Calculated properties

| Formula | Space group | Case | Theory | Remark | Result |
|---|---|---|---|---|---|
| θ-alumina | C2/m, No. 12 | Hᵢ-Hᵢ, charge +1, spin 1/2, about C1 symmetry, nucleus: O with 3 Al at 1.78 to 1.92 Å, 2.19 Å from the atom with the most spin | DD-PBE0 on HSE06 geometries | this charge is never the stable one | ¹⁷O isotropic hyperfine coupling constant -39.6 MHz; electron–nuclear dipolar coupling constant T for ¹⁷O (A∥ = A_iso + 2T) -7.19 MHz; ¹⁷O quadrupole coupling constant 2.97 MHz; site spin magnetisation (Voronoi-cell integration) 0.040 electrons |
| HZO | Pc, No. 7 | Si(Hf)-Al(Zr), polar orthorhombic phase, Hf and Zr in alternate (001) planes, charge 0, spin 1/2, about C1 symmetry, nucleus: O with 2 Hf at 2.00 to 2.21 Å and 1 Zr at 2.14 Å, 2.87 Å from the atom with the most spin | DD-PBE0 on HSE06 geometries | a lower, rearranged state exists | ¹⁷O isotropic hyperfine coupling constant -4.52 MHz; electron–nuclear dipolar coupling constant T for ¹⁷O (A∥ = A_iso + 2T) -4.26 MHz; ¹⁷O quadrupole coupling constant 1.62 MHz; site spin magnetisation (Voronoi-cell integration) 0.023 electrons |
| m-hafnium oxide | - | Fᵢ-Nb(Hf), charge -1, spin 1/2, about C1 symmetry, nucleus: O with 1 Nb at 2.04 Å, 2 Hf at 2.09 to 2.15 Å and 1 F at 2.26 Å, 2.04 Å from the atom with the most spin | hybrid DFT (HSE06) | - | ¹⁷O isotropic hyperfine coupling constant 1.06 MHz; electron–nuclear dipolar coupling constant T for ¹⁷O (A∥ = A_iso + 2T) -4.29 MHz; ¹⁷O quadrupole coupling constant 3.41 MHz; η 0.73; site spin magnetisation (Voronoi-cell integration) 0.023 electrons; p-projected spin magnetization within the atom's PAW sphere 0.008 electrons |
| monoclinic ZrO2 | P21/c | Nb on Zr's site next to a vacancy of O, charge +2, spin 1/2, on the O site with 3 Zr at a mean 2.09 Å, about C1 symmetry, nucleus: O with 1 Nb at 2.12 Å and 3 Zr at 2.16 to 2.30 Å, 2.12 Å from the atom with the most spin | hybrid DFT (HSE06) | - | ¹⁷O isotropic hyperfine coupling constant -10.2 MHz; electron–nuclear dipolar coupling constant T for ¹⁷O (A∥ = A_iso + 2T) -4.29 MHz; ¹⁷O quadrupole coupling constant -0.58 MHz; η 0.42; site spin magnetisation (Voronoi-cell integration) 0.029 electrons; site-projected net spin of s character (PAW sphere) 0.001 electrons |